{"compound": "LaPtSn", "space_group": "P31m", "system": "point defect Sb(Sn), 1 in 9", "method": "DFT (PBEsol)", "average DOS within approximately ±0.4 eV of the Fermi level [states/eV per atom]": 0.458}